{"formula": "V2WSiGe5", "sg": "P1", "case": "-3.6% uniaxial strain along [010]", "xc": "r²SCAN", "density of states within about 0.2 eV of the Fermi level [states/eV per atom]": 0.471, "energy relative to the unstrained cell [meV/atom]": 18.06, "uniaxial stress, positive in tension [GPa]": -11.52}